When perovskite-type Mn4C (Pm-3m) is calculated with PBE (remark: doubtful), the E_form is -0.07 eV per atom.
When Mg2Ag2CO (R3m) is calculated with PBEsol, the E_form is -0.19 eV per atom.
We ran r2SCAN on TiVGe4 (F222) and found that its E_form is -0.25 eV per atom.
We ran SevenNet-l3i5+D3(BJ) (machine-learned potential) on ordered Hf0.5Zr0.5O2 (P2/c) and found that its E_form is -3.47 eV per atom.
When TlRbO (P4/nmm) is calculated with revPBE+D3(BJ) (remark: doubtful: it relaxed to a cell whose proportions differ from the given one's by over 8%), the E_form is -0.81 eV per atom.
When ordered Si0.5Ge0.5 (P6_3/mmc) is calculated with r2SCAN (remark: doubtful: it includes the strain energy of another functional's geometry), the E_form is 0.46 eV per atom.
When Pd2Lu2Si (P4/mbm) is calculated with PET-OMat-S (machine-learned potential), the E_form is -0.79 eV per atom.
When Sc3In3AlN7 (Cm) is calculated with PET-MAD-S 1.6 (machine-learned potential), the E_form is -1.07 eV per atom.
When BaPbGe2O6 (P4/mmm) is calculated with PBEsol, the E_form is -1.82 eV per atom.
We ran MACE-MPA-0 (machine-learned potential) on ZrHfAl4C5 (R3m) and found that its E_form is -0.44 eV per atom.
When TaLaBa2O6 (R-3) is calculated with r2SCAN, the E_form is -3.38 eV per atom.
When RuSnSr2O6 (C2/m) is calculated with MACE-MPA-0 (machine-learned potential), the E_form is -2.11 eV per atom.
We ran PBEsol on SnPtCdLi (F-43m) and found that its E_form is -0.50 eV per atom.
When SnCdMgO3 (P4mm) is calculated with LDA (remark: doubtful: it includes the strain energy of another functional's geometry), the E_form is -1.45 eV per atom.
When WTeReS9 (P3m1) is calculated with PBEsol, the E_form is 0.20 eV per atom.
We ran RPBE on Cu7Ag2NiPt2 (Pmm2) (remark: doubtful: it includes the strain energy of another functional's geometry) and found that its E_form is 0.09 eV per atom.
We ran PBE on Cd4Hg2SSe5 (P3m1) and found that its E_form is -0.47 eV per atom.
We ran vdW-DF-cx on ScGaN2 (R-3m) (remark: doubtful: it includes the strain energy of another functional's geometry) and found that its E_form is -1.39 eV per atom.
We ran PBEsol on ordered TiVGe0.5Si0.5 (P4mm) and found that its E_form is -0.68 eV per atom.
We ran PBEsol on CuLaSrO4 (Cmmm) and found that its E_form is -2.35 eV per atom.
When ordered Ge0.5Si0.5O2 (F-43m) is calculated with MACE-MPA-0 (machine-learned potential), the E_form is -2.33 eV per atom.
We ran LDA on TiCo2Bi (Fm-3m) (remark: doubtful) and found that its E_form is -0.02 eV per atom.
We ran PET-OMat-S+D3(BJ) (machine-learned potential) on Bi6PbSe10 (R-3m) and found that its E_form is -0.42 eV per atom.
We ran rVV10 on HfZr3CN3 (Amm2) (remark: doubtful: it includes the strain energy of another functional's geometry) and found that its E_form is -1.56 eV per atom.
When ordered In0.375Ga0.375Al0.25P (P3m1) is calculated with PBE, the E_form is -0.36 eV per atom.
When Mg2CuPAs (P3m1) is calculated with PBEsol+D3 (remark: doubtful: it includes the strain energy of another functional's geometry), the E_form is -0.38 eV per atom.
When Bi3La (Pm-3m) is calculated with MACE-MPA-0 (machine-learned potential), the E_form is -0.57 eV per atom.
We ran PBE+U on MnSrSiO4 (P2_12_12_1) and found that its E_form is -2.98 eV per atom.
When SnZnPAs (I2_12_12_1) is calculated with PBE (remark: doubtful: it includes the strain energy of another functional's geometry), the E_form is -0.19 eV per atom.
When ordered Ta0.5Nb0.5Ni3 (Pmm2) is calculated with SevenNet-l3i5 (machine-learned potential), the E_form is -0.35 eV per atom.
When ordered Zr0.5Ti0.5N (P-6m2) (initial symmetry P3m1) is calculated with PET-OMAD-S (machine-learned potential), the E_form is -1.85 eV per atom.
We ran SevenNet-l3i5 (machine-learned potential) on TiNbN2 (Pmm2) and found that its E_form is -1.27 eV per atom.